Calculated properties

Q: What does RPBE give for substitutional Co on the Ni site at the Σ3 (112)[1-10] symmetric tilt grain boundary of CsCl-type NiAl (solute coverage of one atom per 0.80 nm²) (remark: not checked against measurements)?
A: The segregation energy at the most stable site, relative to a substitutional site in bulk NiAl (negative = favorable segregation) is -0.02 eV.